DFT results

Q: What does r2SCAN+rVV10 give for PH3 on hydroxylated SrO-terminated tetragonal SrTiO3(001) with 3.3 μ2-OH (Sr–OH–Sr) and 3.3 lattice OH per nm² (coverage 0.83 per nm², intact) (remark: the real surface's reconstruction is left out; the surface is metastable, as it has a lower form)?
A: The shortest bond from adsorbate P to surface Sr is 3.33 Å and the largest change in P-H bond length on adsorption is 0.004 Å.